Calculations on CH$_{3}$O adsorbed on Ru(0001) precovered with 1.3 hfac per nm² (1.59 nm² cell, hfac: hexafluoroacetylacetonate) with rev-vdW-DF2 yield a shortest bond from adsorbate O to surface Ru of 2.15 Å, a C-H bond length within the adsorbate of 1.10 Å and a C-O bond length within the adsorbate of 1.44 Å.